Calculated properties

r²SCAN gives the La(Zr)-La(Hf) associate in HZO in Pc (polar o-phase, (001) planes stacked Hf/Zr/Hf/Zr, q = 0) a Bader charge of O (one atom 1.6 Å from the defect's centre) of -1.33 e, a Bader charge of O (one atom 1.7 Å from the defect's centre) of -1.31 e, a Bader charge of O (one atom 2.5 Å from the defect's centre) of -1.30 e, a Bader charge of O (one atom 2.9 Å from the defect's centre) of -1.32 e, a Bader charge of O (mean over 2 atoms 3.0 Å from the defect's centre) of -1.33 e and a Bader charge of Hf (one atom 3.1 Å from the defect's centre) of 2.65 e.
HISS predicts that an O-vacancy defect near the HfO2(100) (orthorhombic)/SiO2 (amorphous) interface (0.3 Å into the orthorhombic HfO2 from interface 2, at a site bonded to 2 Hf + 1 Si, Fermi level at the VBM of orthorhombic HfO2, against O2 molecules) (remark: one site in one model; not checked against measurements) has a formation energy (charge 0) of 6.03 eV, a formation energy (charge -1) of 11.95 eV and a formation energy (charge -2) of 18.28 eV.
rev-vdW-DF2 predicts that Ir(hfac)(CO)2 adsorbed on Ir(111) precovered with 5.0 O per nm² (1.61 nm² cell, hfac: hexafluoroacetylacetonate) has a longest C-F bond length within the adsorbate of 1.36 Å.
rev-vdW-DF2 gives the reaction H2O* → OH* + H* on Mo(321) precovered with 6.3 I per nm² (1.11 nm² cell) (remark: this method missed its lab check on clean surfaces' barriers; any barrier to entering the layer is left out) an energy of the transition state relative to the gas-phase reactant of -0.17 eV.
r2SCAN-D4//ωB97X-D3(BJ) predicts that the gas-phase protolysis Cu(P(CH3)3)(acac) + HCOOH → Cu(P(CH3)3)(HCOO) + Hacac (Hacac: acetylacetone (enol), acac: acetylacetonate) (remark: the same calculation in ωB97M-V missed its lab check on transition metals' reaction enthalpies) has a reaction enthalpy at 298 K of 11.8 kJ/mol.
PBE0-D3(BJ)//ωB97X-D3(BJ) predicts that the protolytic elimination of HBr from MoBr4 + CH3OH to form Mo(CH3O)Br3 in the gas phase (remark: the same calculation in ωB97M-V missed its lab check on activation energies; the saddle lies below the separated products) has an activation enthalpy at 298 K (from separated reactants, triplet path) of 6.9 kJ/mol.
r²SCAN gives TaAl3 in I4/mmm (D022 structure, under a constant hydrostatic pressure of 8 GPa, in shear on (001) along [010], other stresses relaxed, stress and strain counted from the hydrostatic state) (remark: past the first instability in r2SCAN) a true shear stress (at 24.5% shear strain) of 23.0 GPa, a true shear stress (at 28% shear strain) of 23.8 GPa and a true shear stress (at 31.5% shear strain) of 23.7 GPa.
harmonic transition-state theory on r2SCAN+rVV10//rev-vdW-DF2 gives *Hf(CH3)2 + *H → *Hf(CH3) + *CH4 over Si-terminated HfSi(210) (cell axes b < c < a) (remark: the same calculation in rev-vdW-DF2 missed its lab check on barriers; the saddle is only one stage's, and another may be higher; a lower minimum lies just before the saddle; DFT didn't follow the whole path) a log10 of the forward rate constant in s⁻¹ (200 °C, per site at unit coverages) of 2.0, a log10 of the forward rate constant in s⁻¹ (300 °C, per site at unit coverages) of 4.0 and a log10 of the forward rate constant in s⁻¹ (400 °C, per site at unit coverages) of 5.3.
HSE06-D3(BJ)//r2SCAN+rVV10 predicts that the ligand transfer F* + Al(CH3)3 → CH3* + AlF(CH3)2, which hands CH3 to a top La atom (originally bonded to 9 F; already with 1 CH3 in place of as many F) on LaF3 (0001) surface (lateral cell area of 1.33 nm²) (remark: not checked against measurements) has an adsorption energy before reaction (negative if bound) of -1.57 eV and a reaction energy (from the separated reactants to the adsorbed products, before desorption) of -0.30 eV.
LAK on r2SCAN geometries gives an O atom (bonded to 3 In and 1 Zn; 3.72 Å from the defect) at an O vacancy (charge 0; the missing O was bonded to 2 In and 1 Ga; nearest metals In at 1.5 Å, In at 1.8 Å, Ga at 2.2 Å, In at 3.6 Å and Ga at 3.7 Å) in amorphous In-Ga-Zn-O (In:Ga:Zn = 3:2:1) (remark: such values missed their lab check; a learned potential made the glass; the structure isn't a minimum in HSE06) a quadrupole coupling C_Q of ¹⁷O of 3.23 MHz.
rev-vdW-DF2 gives the reaction Sc(MeCp)* + H* → Sc* + MeCpH* on Sc/Si-terminated ScSi(010) (axes c < a < b) (MeCpH: 1-methylcyclopentadiene) (remark: the saddle is only one stage's, and another may be higher; a lower path, on which other bonds change too, may exist; DFT didn't follow the whole path) a Sc-C distance in the transition state (breaking bond) of 4.11 Å, a C-H distance in the transition state (forming bond) of 1.15 Å, a magnitude of the transition state's imaginary frequency (rigid slab) of 47 cm-1, a net Bader charge on the adsorbate in the transition state of -0.38 e and a zero-point correction to the forward barrier of 0.06 eV.
rev-vdW-DF2 predicts that a bilayer of GaSe-type Ga2SSe (Se-Ga-Ga-S from the bottom) on SnS2 in AbC AccA stacking (bottom-up stacking notation, uppercase anions, strained into a commensurate 1×1 cell) (remark: not checked against measurements; sensitive to the choice of valence shells) has an interlayer spacing between the facing atomic planes of 3.078 Å.
r²SCAN predicts that a Pd(Al) center in YAG (YAG) in Ia-3d (lattice site of multiplicity 16 and Wyckoff letter a, bonded to 6 O, bond lengths averaging 1.92 Å) has a distance from the Pd atom to its nearest neighbour, O (charge +1) of 2.00 Å, a displacement of the Pd atom from the lattice site (charge +1) of 0.00 Å, a distance from the Pd atom to its nearest neighbour, O (charge 0) of 2.03 Å, a displacement of the Pd atom from the lattice site (charge 0) of 0.00 Å, a distance from the Pd atom to its nearest neighbour, O (charge -1) of 2.19 Å and a displacement of the Pd atom from the lattice site (charge -1) of 0.00 Å.
r²SCAN predicts that an O atom (bonded to 1 In, 1 Ga and 2 Zn; 3.74 Å from the defect) at interstitial H (charge -1; as a hydroxyl; nearest metals Zn at 2.6 Å, Zn at 2.7 Å, Zn at 2.9 Å, Ga at 3.0 Å and In at 3.2 Å) in amorphous In-Ga-Zn oxide (In:Ga:Zn = 1:3:6) (remark: such values missed their lab check; a learned potential made the glass; it may ionize in a larger cell; metals trap two of the electrons, and in HSE06 such forms are almost never as stable as charge +1) has a quadrupole coupling C_Q of ¹⁷O of 2.40 MHz and a field-gradient asymmetry η of 0.79.
r²SCAN predicts that a regular silicon-silicon bond near the interface of SiO2 on Si0.75Ge0.25(001) biaxially strained to match silicon (z = 1.5 Å into Si0.75Ge0.25, with z = 0 at interface 1) (remark: one site in one model; shallow levels aren't counted) has a stable charge across the gap of Si0.75Ge0.25 of 0.00 e.
PBE0-D3(BJ)/SMD//B3LYP-D4 predicts that H2O2 oxidation of the Si–H bond in Si(OSiH3)(SiH3)2-H in water in the presence of HF (cluster model of native oxide on Si) (nonconcerted oxidation, 3 additional explicit H₂O, 1 M preformed etchant complex) (remark: this method missed its lab check) has a Gibbs energy barrier at 25 °C (largest rise from the reactants or any minimum reached first) of 89.5 kJ/mol and a log10 of the Eyring rate per bond in s⁻¹ (25 °C, 1 mol/L of preassociated etchant) of -2.9.
r2SCAN+rVV10 predicts that a surface Ge atom (bonded to 3 Si, and to C of the adsorbate; 2.0 Å below the adsorbate-free surface's top heavy atom) beside reacted AlMe2(OiPr) (split into C4H10AlClO (with Cl from the slab, with no bond to the surface) and CH3 (on Ge)) on Si0.5Ge0.5(100)-(2×1) with the dangling bond of every dimer atom saturated by one Cl (adsorbate coverage of 0.82 per nm²) (remark: one random arrangement of the alloy; other products may be lower) has a shortest bond length Ge-Si of 2.40 Å, a longest bond length Ge-Si of 2.45 Å and a bond length Ge-C (to the adsorbate) of 1.96 Å.
B3LYP-D4/C-PCM gives the second intermediate along the aqueous Br2 oxidation pathway of the In-Sb bond in In(OH)2(H2O)-SbH2, a model cluster for InSb (3 further explicit waters, etchant at 1 mol/L, multistep oxidation; at this point: with the bond whole and no new group other than water on the metal after the oxidant has split) a In-Sb distance (bond to the leaving group) of 3.133 Å.
GGA-PBEsol predicts that zirconium nitride in Fm-3m (relaxed (110)[1-10] shear, constant hydrostatic P = 8 GPa, stress and strain measured from the pressurized state) (remark: past the first instability in r2SCAN) has a true shear stress (at 14% shear strain) of 31.0 GPa, a true shear stress (at 17.5% shear strain) of 33.0 GPa, a true shear stress (at 21% shear strain) of 33.3 GPa and a true shear stress (at 24.5% shear strain) of 32.3 GPa.
binary-encounter-Bethe (BEB) theory on G0W0 levels//ωB97X-D3(BJ) predicts that gaseous FeCl2(CO)3 (name: tricarbonyldichloroiron) (remark: not checked against measurements; a ground state's spin is unsure) has a total electron-impact ionization cross section at 10 eV of 0.0215 Å², a total electron-impact ionization cross section at 12 eV of 0.673 Å², a total electron-impact ionization cross section at 15 eV of 2.59 Å², a total electron-impact ionization cross section at 20 eV of 5.99 Å², a total electron-impact ionization cross section at 30 eV of 11.8 Å² and a total electron-impact ionization cross section at 50 eV of 17.1 Å².
r2SCAN on HSE06 geometries gives the Va(In)-Zr(In) associate in bixbyite indium oxide in Ia-3 (charge -1, spin 1/2, on the In site with 6 O at a mean 2.18 Å and the In site with 6 O at a mean 2.19 Å, about C1 symmetry, nucleus: O with 4 In at 2.16 to 2.22 Å, 2.66 Å from the atom with the most spin) (remark: this charge is never the stable one; the sign means little, as η is near 1) a quadrupole coupling eQVzz/h of ¹⁷O of -1.46 MHz.
r2SCAN+rVV10//rev-vdW-DF2 gives AlCl3 on the Al/Co-terminated (110) surface of CoAl at an initial CH2CHCH2 coverage of 3.3 nm⁻² (simulation cell of 0.91 nm² in the surface plane) (remark: the same calculation in rev-vdW-DF2 missed its lab check on clean surfaces; the slab's lower magnetic state isn't used) an adsorption energy (negative if bound) of -2.69 eV.
rev-vdW-DF2 gives AlH(N(CH3)2) adsorbed on Al-terminated Ni2Al3(10-11) a net Bader charge on the adsorbate of -0.49 e, a work function change on adsorption (one adsorbate per 1.21 nm²) of -0.04 eV and a highest harmonic wavenumber of the adsorbate of 2989 cm-1.
r2SCAN+rVV10 predicts that the reaction H* + H* → H2(g) (recombinative desorption) at two bonded surface atoms (Ga-H and Sb-H) on otherwise adsorbate-free GaSb(110) surface (1.58 nm² slab cell) has a Bader charge of the reacting Sb atom at the transition state of -0.19 e and a Bader charge of the reacting Ga atom at the transition state of 0.51 e.